We ran DFT (PBEsol) on Sr₂WO₄ [No. 139] and found that its lowest optical phonon at the zone centre (negative if imaginary) is 97.73 cm⁻¹.

We ran EAM (force field) on MoCu₅ [No. 65] (remark: doubtful: it relaxed to a cell whose proportions differ from the given one's by over 8%) and found that its lowest optical phonon at the zone centre (negative if imaginary) is 39.99 cm⁻¹.

When Hf₂InN [No. 160] is calculated with PET-OMAD-S (machine-learned potential), the lowest optical phonon at the zone centre (negative if imaginary) is 71.37 cm⁻¹.

We ran SevenNet-l3i5 (machine-learned potential) on Ru₃PtGa₄ [No. 166] and found that its lowest optical phonon at the zone centre (negative if imaginary) is 68.09 cm⁻¹.

We ran DFT (PBEsol) on SrSnS₂ [No. 166] and found that its lowest optical phonon at the zone centre (negative if imaginary) is 59.83 cm⁻¹.

We ran PET-MAD-S 1.6 (machine-learned potential) on CaCuAs [No. 109] and found that its lowest optical phonon at the zone centre (negative if imaginary) is 87.92 cm⁻¹.

When SrCaSiO4 [Cmcm] is calculated with DFT (PBEsol), the lowest optical phonon at the zone centre (negative if imaginary) is 151.5 cm⁻¹, the mean electronic relative permittivity is 3.825 and the long-wavelength refractive index (mean over directions) is 1.956.

When La5InSe4 [I4/m] is calculated with PET-OMat-S (machine-learned potential), the lowest optical phonon at the zone centre (negative if imaginary) is 63.12 cm⁻¹.

When Re₃Si [No. 225] is calculated with DFT-LDA, the lowest optical phonon at the zone centre (negative if imaginary) is 137.4 cm⁻¹.

When RbLiSe [P4/nmm] (+2.4% uniaxial strain along [100], other dimensions held) is calculated with PET-OMat-S+D3(BJ) (machine-learned potential), the lowest optical phonon at the zone centre (negative if imaginary) is 69.41 cm⁻¹.

We ran DFT (PBEsol) on InGa₃Al₂N₆ [No. 146] and found that its lowest optical phonon at the zone centre (negative if imaginary) is 126.6 cm⁻¹.

We ran PET-MAD-S 1.6 (machine-learned potential) on Sr₂AgCuS₂F₂ [No. 115] and found that its lowest optical phonon at the zone centre (negative if imaginary) is -66.43 cm⁻¹.